r²SCAN predicts that the θ-CuAl2 (101)[010] symmetric tilt grain boundary with Mn replacing Cu (solute coverage 4.34 atoms/nm²) (remark: a lower structure of the clean boundary exists; the solute's site lies off the boundary plane) has a smallest distance between an manganese atom and any copper atom of 2.42 Å, a smallest distance between an manganese atom and any aluminum atom of 2.44 Å, a Bader partial charge on the Mn solute of -2.09 e and a normal expansion relative to the clean grain boundary of 0.13 Å.
r²SCAN gives grain-boundary Mn in fcc Cu (Σ13 symmetric tilt, plane (431), axis [-111]) (substitutional at Cu site, 1.02 solute atoms/nm²) a smallest distance between an manganese atom and any copper atom of 2.55 Å, a Bader partial charge on the Mn solute of 0.79 e, a normal expansion relative to the clean grain boundary of 0.02 Å and a Mn solute magnetic moment of 4.15 μB.